crystal & space group & case & method & remark & result & measured \\
\hline
AgAl2Sc(211) slab & #62 & - & r2SCAN meta-GGA & - & work function 4.25 eV & - \\
chalcopyrite ZnSnP2 & I-42d & - & r2SCAN meta-GGA & - & formation energy per atom -0.28 eV/atom & formation enthalpy = -86.6 kJ/mol \\
Al7BN8 & #8 & - & HSE06 hybrid DFT & - & average volume per atom 9.8 A^3/atom & - \\
Ta3AlC & Cmcm & - & r2SCAN+rVV10 & - & spin polarization P of the electric current (P < 0 for minority spin) 0.00 %; root mean square Fermi velocity 4.68 10⁵ m/s; smallest principal value of the plasma frequency tensor 2.37 eV; ρλ product 18.5 10⁻¹⁶ Ω m²; best-axis resistivity scaling figure of merit ρ_0 × λ 14.3 10⁻¹⁶ Ω m²; resistivity times electron mean free path along the axis where the product is largest 39.4 10⁻¹⁶ Ω m² & - \\
full-Heusler Co2FeSn & - & - & r2SCAN, for the best-conducting or the mean polarisation & - & lowest plasmon energy (best-conducting or mean polarization) 1.14 eV & - \\
CsCl-type AlOs(310) slab & - & - & r2SCAN meta-GGA & - & work function 4.37 eV & - \\
IP5Sr8(100) slab & #82 & - & r2SCAN+rVV10 & perhaps lowered by a distortion & surface energy γ 0.85 J m-2 & - \\
In4Se4Sn(210) slab & #205 & - & r2SCAN meta-GGA & - & surface energy γ 0.51 J m-2 & - \\
InNi2Sc6(111) slab & #71 & ISPIN = 1 & r2SCAN meta-GGA & - & work function 3.63 eV & - \\
YAs5O14 & Pnma & - & r2SCAN meta-GGA & - & average volume per atom 14.4 A^3/atom & - \\
AlHf4N3 & #194 & - & r2SCAN meta-GGA & - & minimum over directions of the r2SCAN phonon-limited resistivity ρ at room temperature 43.20 uOhm cm & - \\
Ag3HfTe4 & #215 & - & r2SCAN meta-GGA & - & average volume per atom 33.4 A^3/atom & - \\
CN4Si2 & #41 & - & GW (G0W0@r2SCAN) & - & calculated band gap 7.21 eV & - \\
Ba2Pd7 & #166 & - & isotropic Eliashberg theory in r2SCAN & - & superconducting critical temperature T_c (isotropic Migdal–Eliashberg, r2SCAN, with any spin–orbit coupling correction) 0.0 K & - \\
Co2Sn3Te3 & #148 & - & r2SCAN meta-GGA & - & B_0 80 GPa & - \\
Ga2S2Te & #109 & - & r2SCAN+rVV10 & - & lattice thermal conductivity along the a axis at room temperature from the Boltzmann transport equation with r2SCAN 4.41 W/m·K; b-axis κ_l at room temperature obtained by solving the BTE with the r²SCAN functional 4.41 W/m·K; κ_ph ∥ c (300 K, BTE, r2SCAN) 4.69 W/m·K; mean free path above which phonons carry half of the heat at room temperature (Boltzmann transport, r²SCAN) 164.9 nm; isotropic average of the lattice thermal conductivity tensor at room temperature without isotopic disorder (phonon Boltzmann equation, r2SCAN meta-GGA) 4.58 W/m·K; relative weight of four-phonon processes in the scattering of heat-conducting phonons at room temperature (r2SCAN Boltzmann transport) 9.5 % & - \\